Computed values

InAgO in #28, +0.8% uniaxial strain along [010] by rev-vdW-DF2 -> unit cell dimension a 6.879 Å, lattice constant b 4.051 Å, unit-cell parameter c 8.234 Å, ρ_calc 6.910 g cm⁻³, average distance from each atom to its closest neighbor 2.150 Å, minimum first-shell distance around In 2.163 Å
La2BiAlO6 in #187 by DFT-PBE -> mean atomic volume 16 Å³/atom
MgNi2F8 in I422 by PBE+U -> highest spin magnetic moment among all atomic sites 1.150 μB
Ge3S2Te in P-3m1 by DFT (LDA) -> formation enthalpy -0.2 eV atom⁻¹
Ga2AlN3 in Imm2, -1% uniaxial strain along [010] by r2SCAN+rVV10+SOC -> mean atomic volume 11 Å³/atom
NbV3O8 in #65 by DFT-PBEsol -> formation enthalpy -2.6 eV atom⁻¹
W9Zr in #187 by AM05 -> calculated electronic band gap 0.0 eV
HfW3S4O4 in #65, -1.5% biaxial strain in the (001) plane by optB88-vdW -> electronic DOS in a window of about ±0.4 eV centered on the Fermi energy 0.429 states/eV per atom